First-principles data

| Compound | Symmetry | Method | Remark | Mean electron effective mass [m_e] |
|---|---|---|---|---|
| Al1 Be1 In1 S4 | I-4 | DFT-LDA | - | 0.27 |
| Al1 Fe1 La2 O6 | I4/m | r²SCAN+rVV10 | not the ground state; doubtful | 2.27 |
| H1 Te1 Y1 | P-6m2 | DFT (PBEsol) | doubtful | 0.28 |
| Ba2 Cd1 O6 W1 | I4/m | MS-PBEl | doubtful | 1.98 |